Calculated properties

1. AgTiVO<sub>5</sub> (space group Cc): r2SCAN+rVV10 magnetic moment 0.0 μB per atom
2. MnZn<sub>2</sub>As<sub>2</sub> (space group R-3m): r²SCAN magnetic moment 0.0 μB per atom
3. ZnGa<sub>2</sub>As<sub>2</sub> (space group R3m): r2SCAN+rVV10 magnetic moment 0.0 μB per atom
4. CeSc(BH<sub>4</sub>)<sub>6</sub> (space group Fm-3): r2SCANh (remark: the magnetic order is undecided) magnetic moment 0.0 μB per atom
5. BaHfWO<sub>6</sub> (space group P-1): r²SCAN magnetic moment 0.0 μB per atom
6. Zn<sub>2</sub>GaSbN<sub>4</sub> (space group I-4m2): r2SCAN+rVV10 magnetic moment 0.0 μB per atom
7. Ni2ZnAs2 (space group P63mc): r2SCAN+rVV10 magnetic moment 0.0 μB per atom
8. TaPtTe<sub>3</sub> (space group R-3m): r2SCAN+rVV10 magnetic moment 0.0 μB per atom
9. RbNaO (space group P4/nmm): r²SCAN magnetic moment 0.0 μB per atom
10. Hf5Fe2Cu (space group P4/mmm): r²SCAN magnetic moment 0.0 μB per atom
11. Bi<sub>2</sub>SiTe<sub>5</sub> (space group C2/m): r2SCAN+rVV10 magnetic moment 0.0 μB per atom
12. Fe3Ge2 (space group P-6m2): r²SCAN magnetic moment 1.4 μB per atom [measured: Fe1.5Ge (alloy, Ni2In type, P63/mmc): saturation moment per atom 0.84 μB]
13. Mo<sub>3</sub>Mn<sub>8</sub>In (space group P-4m2): r²SCAN magnetic moment 0.0 μB per atom
14. La2CuMnO6 (space group P-1): r2SCAN+rVV10 magnetic moment 0.0 μB per atom
15. TiSbO<sub>2</sub> (space group Cmc2<sub>1</sub>): r2SCAN+U magnetic moment 0.0 μB per atom
16. LiCaNdF<sub>6</sub> (space group P3): r2SCAN0 (remark: 4f moments left out) magnetic moment 0.0 μB per atom
17. Gd<sub>3</sub>RuO<sub>6</sub> (space group P2<sub>1</sub>/c): r²SCAN (remark: the magnetic order is undecided) magnetic moment 0.8 μB per atom
18. Zr2Ta2Mn3 (space group I4/mmm): r²SCAN magnetic moment 0.0 μB per atom
19. La<sub>15</sub>Ge<sub>9</sub>O (space group P6<sub>3</sub>mc): r²SCAN (remark: the magnetic order is undecided) magnetic moment 0.1 μB per atom
20. Cu<sub>2</sub>SiO<sub>3</sub>(O<sub>2</sub>) (space group P2/c): r²SCAN magnetic moment 0.0 μB per atom
21. AcNiSb (space group F-43m): r²SCAN magnetic moment 0.0 μB per atom
22. In<sub>5</sub>Mo<sub>6</sub>O<sub>19</sub> (space group P321): r²SCAN magnetic moment 0.0 μB per atom
23. Zn<sub>5</sub>Te<sub>3</sub>Se<sub>2</sub> (space group C2): r2SCAN+rVV10 magnetic moment 0.0 μB per atom
24. CuFeInO<sub>4</sub> (space group Cm): r2SCAN+U magnetic moment 0.0 μB per atom